compound; symmetry; theory; result
Sc3IF8; P4/mmm; hybrid DFT (HSE06); calculated band gap 3.38 eV
YSbSe; P4/nmm; r²SCAN, from the optical spectrum; plasma energy of the free electrons 4.78 eV
AgAu; P4/nmm; phonons alone in PBEsol, at 300 K; mean free path of electrons at 300 K 38.9 nm
AuSe2; P-3m1; r²SCAN+rVV10; "density 9.54 g/cm³; energy above competing phases 83 meV/atom; cohesive energy 3.05 eV/atom; states at Fermi level 0.46 per eV per atom"